First-principles data

[ωB97X-D3(BJ)] gaseous AlCl3, name: aluminium trichloride: Al–Cl distance (center to ligand) = 2.066 angstrom, ∠Cl–Al–Cl = 120 °
[ωB97X-D3(BJ)] intermediate minimum on the potential energy surface for the gas-phase ligand exchange MoCl4 + AlH3 → MoHCl3 + AlH2Cl, on the triplet surface, with both reactant-side and product-side bonds: Al–Cl distance (bond formed in the reaction) = 2.20 angstrom, MBO of the Al–Cl bond that forms in the reaction = 0.78
[ωB97X-D3(BJ)] gaseous AlCl2(SH)⁺, doublet, cation of: dichloro(sulfanyl)aluminium: Al–Cl distance (center to ligand) = 2.025 angstrom, interatomic distance d(Al-S) = 2.355 angstrom, ∠Cl–Al–Cl = 143 °, minimum Cl-Al-S angle = 108 °, maximum Cl-Al-S angle = 109 °
[ωB97X-D3(BJ)] exit-channel complex of the gas-phase AlCl3 + SiH4 → Al(SiH3)Cl2 + HCl silylation, spin-zero state: Al–Cl distance (bond broken in the reaction) = 2.59 angstrom, Mayer bond order of the reaction's scissile Al–Cl bond = 0.36, H–Si distance (bond broken in the reaction) = 4.38 angstrom, Mayer bond order of the reaction's scissile H–Si bond = 0.00, Al–Si distance (bond formed in the reaction) = 2.41 angstrom, MBO of the Al–Si bond that forms in the reaction = 0.96
[ωB97X-D3(BJ)] gaseous AlCl(NMe2)2, name: chlorobis(dimethylamido)aluminium: interatomic distance d(Al-Cl) = 2.104 angstrom, Al–N distance (center to ligand) = 1.765 angstrom, minimum Cl-Al-N angle = 117 °, maximum Cl-Al-N angle = 118 °, ∠N–Al–N = 125 °
[ωB97X-D3(BJ)] an intermediate of the gas-phase ligand exchange ZrCl4 + AlH3 → ZrHCl3 + AlH2Cl, singlet, with both the old and the new bonds: Al–Cl distance (bond formed in the reaction) = 2.20 angstrom, MBO of the Al–Cl bond that forms in the reaction = 0.85
[ωB97X-D3(BJ)] gaseous AlCl2(OtBu)⁺, doublet, cation of: (tert-butoxo)dichloroaluminium: Al–Cl distance (center to ligand) = 2.032 angstrom, interatomic distance d(Al-O) = 1.785 angstrom, ∠Cl–Al–Cl = 134 °, angle subtended at Al by Cl and O = 113 °
[ωB97X-D3(BJ)] AlCl3 + Si2H6 → Al(SiH3)Cl2 + SiH3Cl (silylation, gas phase): Al–Cl bond distance (reacting bond, first reactant) = 2.07 angstrom, BO_Mayer(Al–Cl) of the reacting bond in reactant 1 = 1.27, first reactant's Hirshfeld charge on aluminum = 0.54 e, second-reactant Si-Si bond length for the bond that reacts = 2.33 angstrom, MBO(Si–Si) for the reacting bond in the second reactant = 0.95, Hirshfeld charge q(Si) at the reaction centre of the second reactant = 0.2 e